Calculated properties

When Sn₂Pb₄SiO₈ [I4̄m2] is calculated with DFT-LDA (remark: doubtful: it includes the strain energy of another functional's geometry), the energy of mixing from Sn6SiO8 and Pb6SiO8 in the F-43m structure is -10.80 meV/atom.